Calculated properties

[r2SCAN+rVV10//rev-vdW-DF2] CH₃F adsorbate on PtSi(011) with Si termination, indexed with axes b < a < c (remark: the same calculation in rev-vdW-DF2 missed its lab check): adsorption energy E_ads (negative = bound) = -0.24 eV, formation energy relative to CH₄(g), HF(g) and H₂(g) = 0.96 eV
[RPBE//rev-vdW-DF2] Mo(PhEt)2 adsorbed on Mo(110) precovered with 1.1 PhEt per nm², 1.75 nm² cell, PhEt: ethylbenzene (remark: the same calculation in rev-vdW-DF2 missed its lab check on clean surfaces): adsorption energy E_ads (negative = bound) = 1.10 eV, adsorption energy relative to that on the clean surface (positive = destabilized) = 0.89 eV
[rev-vdW-DF2//r2SCAN+rVV10] atomic O adsorbed on β-Si3N4(0001) with 6.0 Cl and 6.0 NH per nm², coverage of 0.67 nm⁻² (remark: not checked against measurements; at best metastable, as a reacted form is lower in r2SCAN+rVV10; a bond of the surface opens): adsorption energy (negative if bound) = -2.56 eV, adsorption energy with respect to 1/2 O₂(g) = 0.52 eV
[r2SCAN+rVV10] Hf(NEtMe)4 adsorbed on a free monolayer of MoS2, 0.72 intact molecules per nm² (remark: not checked against measurements): adsorption energy (negative if bound) = -0.87 eV
[r2SCAN+rVV10//rev-vdW-DF2] Al(N(CH3)2)2(Me-amd) adsorbed on Al/Ir-terminated IrAl(110), Me-amd: N,N'-dimethylacetamidinate (remark: the same calculation in rev-vdW-DF2 missed its lab check): adsorption energy E_ads (negative = bound) = -3.13 eV, E_form using solid Al and CH₄, NH₃ and H₂ gases as references = 4.64 eV
[rev-vdW-DF2//r2SCAN+rVV10] BBr₃ adsorbed on the hydroxylated (0001) surface of α-Al₂O₃, with 15.3 bridging OH groups per nm², 0.73 intact molecules per nm² (remark: not checked against measurements; a bond of the surface opens): adsorption energy (negative if bound) = -1.51 eV
[HSE06-D3//r2SCAN+rVV10] Cl2 adsorbed on hydroxylated monoclinic ZrO2(-111), with 4.5 bridging OH per nm², coverage 0.75 per nm², intact (remark: not checked against measurements; at best metastable, as a reacted form is lower in r2SCAN+rVV10; a bond of the surface opens): adsorption energy (negative if bound) = -0.79 eV
[RPA+rSE@PBEsol//r2SCAN+rVV10] SiMe3(OMe) adsorbed on Si(100)-(2×1), with one Cl on each dimer atom, coverage 0.85 per nm², intact (remark: not checked against measurements): adsorption energy (negative if bound) = -0.37 eV
[RPBE//rev-vdW-DF2] HCN adsorbed on the Ir(111) surface precovered with 3.9 × 10^14 C atoms/cm², in-plane cell area 1.03 nm² (remark: the same calculation in rev-vdW-DF2 missed its lab check on clean surfaces; the search may have missed a lower arrangement of the layer): adsorption energy E_ads (negative = bound) = -0.44 eV, adsorption energy relative to that on the clean surface (positive = destabilized) = 0.23 eV
[RPBE] B₂H₆ on Ru(0001) with one hcp-hollow O per four surface Ru atoms in a (2×2) arrangement, 0.99 intact molecules per nm² (remark: not checked against measurements; at best metastable, as a reacted form is lower in r2SCAN+rVV10): adsorption energy (negative if bound) = -0.08 eV
[RPBE-D3//r2SCAN+rVV10] clean amorphous HfO₂ with adsorbed AlCl₃, 0.84 intact molecules per nm² (remark: not checked against measurements; one small patch, and a learned potential made the glass; counts from the monomer, though the vapour can be largely dimers): adsorption energy (negative if bound) = -3.03 eV
[rev-vdW-DF2] SiCl₂ adsorbed on Si-terminated CoSi₂(111) precovered with 10.8 O per nm², in-plane cell area 1.12 nm² (remark: this method missed its lab check on clean surfaces; the surface itself rearranges; the layer rearranges into a lower form than its reference; an adsorbed state may be short-lived; the layer has a lower arrangement that the search missed; may include a further rebuilding of the surface): adsorption energy E_ads (negative = bound) = -1.26 eV, adsorption energy relative to that on the clean surface (positive = destabilized) = 0.99 eV